{"formula": "gaseous bis(tert-butylimido)bis(dimethylamido)molybdenum (Mo(NtBu)2(NMe2)2)", "case": "Mo atom (bonded to 4 N), in the isolated-molecule limit", "xc": "r²SCAN+rVV10", "minimum bond distance r_min(Mo–N) [Å]": 1.76, "distance from Mo to its farthest bonded N neighbor [Å]": 1.97}